DFT results

With transition-state theory on RPBE//r²SCAN+rVV10, we obtain for the reaction NH2* → NH* + H* (decomposition of an adsorbed fragment; the group's H moves to a surface N atom that is three or more bonds from its site, and its N atom bonds to a surface In atom that is two bonds from its site) at two bonded surface atoms (In-NH2 and N-H) on otherwise clean InN(11-20) (1.40 nm² cell) (remark: r2SCAN+rVV10 missed its lab check on barriers) a log10 of the rate constant of crossing the barrier in s⁻¹ (400 °C) of 4.6, a log10 of the rate constant of crossing the barrier in s⁻¹ (550 °C) of 6.0 and a log10 of the rate constant of crossing the barrier in s⁻¹ (700 °C) of 6.9. Calculations on the reaction B-O-H* + Ti(OMe)4 → B-O-Ti(OMe)3* + MeOH (next cycle's ligand exchange; following O-H* + BCl3 → O-BCl2* + HCl and then O-BCl2* + H2O → O-BCl(OH)* + HCl and then O-BCl(OH)* + H2O → O-B(OH)2* + HCl; the grafted B is bonded to one O of the surface) on hydroxylated α-cristobalite SiO2(101) (single silanols, 4.9 OH/nm²) (periodic cell with a 1.63 nm² cross section) with transition-state theory on rev-vdW-DF2//r²SCAN+rVV10 (remark: r2SCAN+rVV10 missed its lab check on barriers; the products lie above the transition state) yield a log10 of the rate constant of crossing the barrier in s⁻¹ (from the adsorbed state, 100 °C) of 6.9, a log10 of the rate constant of crossing the barrier in s⁻¹ (from the adsorbed state, 200 °C) of 8.0, a log10 of the rate constant of crossing the barrier in s⁻¹ (from the adsorbed state, 300 °C) of 8.8 and a log10 of the rate constant of crossing the barrier in s⁻¹ (from the adsorbed state, 400 °C) of 9.3. Calculations on the reaction O-H* + SiH2(NEt2)2 → O-SiH2(NEt2)* + HNEt2 (first ligand exchange) on hydroxylated monoclinic HfO2(-111), with 2.3 terminal OH, 2.3 bridging OH and 2.3 H2O per nm² (1.31 nm² cell) with transition-state theory on ωB97M-V//r²SCAN+rVV10 (remark: r2SCAN+rVV10 missed its lab check on barriers; a lower path may exist; other bonds change too) yield a log10 of the rate constant of crossing the barrier in s⁻¹ (from the adsorbed state, 100 °C) of -3.2, a log10 of the rate constant of crossing the barrier in s⁻¹ (from the adsorbed state, 200 °C) of 0.1, a log10 of the rate constant of crossing the barrier in s⁻¹ (from the adsorbed state, 300 °C) of 2.2 and a log10 of the rate constant of crossing the barrier in s⁻¹ (from the adsorbed state, 400 °C) of 3.8. With transition-state theory on rev-vdW-DF2//r²SCAN+rVV10, we obtain for the etch step (*Ge)GeF3 → *GeF + GeF2(g) (GeF2 leaving; once the site has reacted with 2 HF) on Ge(100)(2×1) with two H atoms per dimer (one on each Ge) (periodic slab with a lateral area of 1.28 nm²) (remark: r2SCAN+rVV10 missed its lab check on barriers; the products lie above the transition state) a log10 of the rate constant of crossing the barrier in s⁻¹ (25 °C) of 1.0, a log10 of the rate constant of crossing the barrier in s⁻¹ (250 °C) of 6.4 and a log10 of the rate constant of crossing the barrier in s⁻¹ (600 °C) of 9.2. Calculations on the etch step (*Si)2(*SiH)GeF + HF(g) → (*Si)2GeF2 + *SiH2 (HF breaking the Ge-Si dimer bond) on Si0.5Ge0.5(100)-(2×1) with one H per dimer atom (initial Ge site coordination: 1 F at 1.76 Å + 3 Si at 2.40/2.41/2.45 Å, A_cell = 1.22 nm²) with transition-state theory on RPBE//r²SCAN+rVV10 (remark: r2SCAN+rVV10 missed its lab check on barriers; one random arrangement of the alloy) yield a log10 of the rate constant of crossing the barrier in s⁻¹ (from the adsorbed state, 25 °C) of -12.4. Calculations on the reaction N-Zr(C5H5)(NMe2)2* + NH3 + NH3 → N-Zr(C5H5)(NH2)(NMe2)* + HNMe2 + NH3 (co-reactant's ligand exchange; following N-H* + ZrCp(NMe2)3 → N-Zr(C5H5)(NMe2)2* + HNMe2; the grafted Zr is bonded to one NH of the surface) on β-Si3N4(0001) with respective NH2 and NH surface densities of 6.0 and 6.0 nm⁻² (periodic cell with a 1.50 nm² cross section) with transition-state theory on HSE06-D3(BJ)//r²SCAN+rVV10 (remark: r2SCAN+rVV10 missed its lab check on barriers; the products lie above the transition state) yield a log10 of the rate constant of crossing the barrier in s⁻¹ (from the adsorbed state, 100 °C) of 3.1, a log10 of the rate constant of crossing the barrier in s⁻¹ (from the adsorbed state, 200 °C) of 4.9, a log10 of the rate constant of crossing the barrier in s⁻¹ (from the adsorbed state, 300 °C) of 6.0 and a log10 of the rate constant of crossing the barrier in s⁻¹ (from the adsorbed state, 400 °C) of 6.8.